Calculations on Be1 Cu3 Se2 Te2 (C2, No. 5) with HSE06 yield a DOS within ~0.4 eV of EF of 0.463 states/eV per atom. Calculations on Ba2 H2 Se1 (P-3m1, No. 164) with LDA (remark: doubtful: it includes the strain energy of another functional's geometry) yield a ΔEf of -1.16 eV/atom.